TiZrCaBaO6 (space group F-43m, no. 216) by DFT (PBEsol) (remark: doubtful: the cell and its end members may not have kept one structure) -> enthalpy of mixing ΔH_mix from the Fm-3m end members Ba2ZrTiO6 and Ca2ZrTiO6 9.358 meV atom⁻¹